DFT results

formula & case & functional & remark & result \\
\hline
4H-SiC (space group P6₃mc) in which Mg replaces 2.78% of the C atoms (1.3×10²¹ cm⁻³) & periodic array of neutral dopants, site beside 4 Si (quasi-cubic), at the undoped r2SCAN lattice, site symmetry 1, no spin-orbit coupling & TASK on r2SCAN geometries & not checked against measurements; another form is close in energy, and other methods may prefer it & calculated mean energy of the second-lowest impurity band in the gap (above the valence band edge) 1.99 eV; calculated bottom of the second-lowest impurity band in the gap (above the valence band edge) 1.84 eV; calculated top of the second-lowest impurity band in the gap (above the valence band edge) 2.14 eV; filling of the second-lowest impurity band in the gap 100 %; share on Mg of the second-lowest impurity band in the gap 2 %; share on Mg's neighbors of the second-lowest impurity band in the gap 34 % \\
GaN (P63mc) with As on 6.25% of the N sites (2.7×10²¹ cm⁻³) & periodic array of neutral dopants, at the undoped r2SCAN lattice, no spin-orbit coupling & HSE06 on r2SCAN geometries & not checked against measurements; the valence band edge is ill-defined & calculated mean energy of the second-lowest impurity band in the gap (above the valence band edge) 0.78 eV; calculated bottom of the second-lowest impurity band in the gap (above the valence band edge) 0.06 eV; calculated top of the second-lowest impurity band in the gap (above the valence band edge) 1.31 eV; filling of the second-lowest impurity band in the gap 100 %; share on As of the second-lowest impurity band in the gap 31 %; share on As's neighbors of the second-lowest impurity band in the gap 25 % \\